TiCo4Pt (F-43m, #216) ((111) biaxial strain, ε_∥ = -1.5%, ε_⊥ = 0) was studied in DFT (LDA), where its strain energy per atom equals 9.350 meV atom⁻¹ and its mean biaxial stress (tension positive) equals -9.252 GPa. Within DFT-PBEsol, calcium hydride (CaH2) (Fm-3m, #225) ((001) biaxial strain, ε_∥ = +1%, ε_⊥ = 0) is found to have a strain energy per atom of 0.722 meV atom⁻¹ and a mean biaxial stress (tension positive) of 1.129 GPa. Nb5Mn4Ru (P4/mmm, #123) ((001) biaxial strain, ε = +2%) was studied in DFT-r2SCAN (remark: doubtful), where its strain energy per atom equals 17.08 meV atom⁻¹. GaBN2 (P3m1, #156) ((0001) biaxial strain, ε = +1%) was studied in MACE-MPA-0 (machine-learned potential), where its strain energy per atom equals 2.245 meV atom⁻¹ and its mean biaxial stress (tension positive) equals 4.066 GPa. Within MACE-MPA-0 (machine-learned potential), RuCuAl4 (P4/mmm, #123) ((001) biaxial strain, ε = +0.75%) is found to have a strain energy per atom of 0.582 meV atom⁻¹ and a mean biaxial stress (tension positive) of 0.755 GPa. tin(IV) sulfide (SnS2) (P2_1/c, #14) ((100) biaxial strain, ε = -1%) was studied in r²SCAN+D3(BJ), where its strain energy per atom equals 0.855 meV atom⁻¹ and its mean biaxial stress (tension positive) equals -0.427 GPa. Within PET-OMat-S (machine-learned potential), rhombohedral bismuth (R-3m, #166) (+0.75% uniaxial strain parallel to [11-20]) is found to have a strain energy per atom of 0.280 meV atom⁻¹ and an applied uniaxial stress (σ > 0 for tension) of 0.342 GPa. Sc2CI2 (P-3m1) (-0.5% biaxial strain in the (0001) plane) was studied in PET-OMat-S+D3(BJ) (machine-learned potential), where its strain energy per atom equals 0.626 meV atom⁻¹ and its mean biaxial stress (tension positive) equals -0.899 GPa. potassium tantalum oxide (KTaO3) (Pm-3m, #221) ((110) biaxial strain, ε = -0.5%) was studied in DFT-r2SCAN, where its strain energy per atom equals 0.955 meV atom⁻¹ and its mean biaxial stress (tension positive) equals -2.156 GPa. In5GaAs2Sb4 (Pm) (+1% uniaxial strain along [010], other dimensions held) was studied in PET-OMAD-S (machine-learned potential), where its strain energy per atom equals 0.628 meV atom⁻¹ and its applied uniaxial stress (σ > 0 for tension) equals 0.762 GPa. Within DFT-r2SCAN, Pb2SnS3 (Pmmn) (-1% biaxial strain in the (001) plane) is found to have a strain energy per atom of 2.397 meV atom⁻¹ and a mean biaxial stress (tension positive) of -1.402 GPa. Within MACE-MPA-0 (machine-learned potential), K3Na2AuO2Te (P-4m2, #115) ((001) biaxial strain, ε = -2%) is found to have a strain energy per atom of 3.627 meV atom⁻¹ and a mean biaxial stress (tension positive) of -1.096 GPa.